DFT results

dissociation of adsorbed H2O2 into 2 adsorbed OH on Rh(111) at an O precoverage of 11.9 nm⁻², slab area 1.01 × 10⁻¹⁴ cm² per cell by r2SCAN+rVV10//rev-vdW-DF2 (remark: the same calculation in rev-vdW-DF2 missed its lab check on clean surfaces' barriers; the energy of spin polarization is rev-vdW-DF2's; the slab's lower magnetic state isn't used) -> ETS − EIS, with the adsorbed reactant as initial state 0.60 eV, activation barrier for the back reaction starting from separately adsorbed products 1.99 eV